- EuPtBi (P-6m2), at 2 GPa: PBEsol net spin moment 2.26 Bohr magnetons per atom
- Ge3Si3N8 (No. 6), +0.5% [100] uniaxial strain: PBE E_strain 0.211 meV per atom, σ (uniaxial, tension positive) 1.258 GPa
- AlB2 (No. 191), -4.5% biaxial (0001) strain at constant perpendicular cell length: r²SCAN D(E) averaged from about 0.2 eV below to about 0.2 eV above E_F 0.116 states/eV per atom, E_strain 79.95 meV per atom, average in-plane stress (σ_xx + σ_yy)/2 (tensile > 0) -36.84 GPa
- Mg3ZnO4 (No. 166): rigid-ion Morse (force field) compression modulus 173 GPa